Formula	Symmetry	Case	Functional	Remark	Result
ordered In₀.₅Ga₀.₅As	-	primary knock-on gallium atom, CuAu-ordered zinc blende, PKA bonded to 4 As, 144-atom supercell, 0 K, recoil along [-0.41 -1 -0.02], 41° from the nearest bond direction, impact parameter 1.3 Å to the As atom 4.7 Å ahead	r2SCAN molecular dynamics	-	maximum kinetic energy of any atom other than the PKA at a recoil energy of 6.91 eV 1.4 eV; maximum kinetic energy of any atom other than the PKA at a recoil energy of 8.29 eV 1.6 eV; maximum kinetic energy of any atom other than the PKA at a recoil energy of 9.95 eV 1.7 eV; maximum kinetic energy of any atom other than the PKA at a recoil energy of 11.9 eV 2.0 eV; maximum kinetic energy of any atom other than the PKA at a recoil energy of 14.3 eV 3.3 eV; maximum kinetic energy of any atom other than the PKA at a recoil energy of 17.2 eV 5.0 eV
O vacancy with 2 F atoms added near the interface between amorphous SiO₂ and monolayer MoS₂	-	d_int = 1.8 Å (in a-SiO₂, from interface #1)	HSE06+D3(BJ)	one site in one model; shallow levels aren't counted	stable charge state across the band gap of monolayer MoS₂ 0.00 e
rhombohedral GaInZnO₄	R3m	gadolinium substituting for gallium, direction-averaged, ordered cell, neutral charge state, n_def = 1×10^20 cm^-3	HSE06 (partly with r2SCAN force constants) + T-matrix and Boltzmann transport	the same calculation in r2SCAN missed its lab check; the real, disordered material conducts heat much less well; probably a little high, from the phonon mesh	loss of lattice thermal conductivity (LTC) at room temperature 20 %; added lattice thermal resistivity Δ(1/κL) at room temperature 9.9 m K/kW
CH₃CHOH on Ru(0001) with 5.9 preadsorbed Cl atoms per nm²	-	slab cell with a surface area of 1.02 nm²	rev-vdW-DF2	this method missed its lab check on clean surfaces	formation energy E_f with respect to gaseous CH₄, H₂O and H₂ 1.41 eV; adsorption energy difference from the bare surface (positive if weaker) 0.18 eV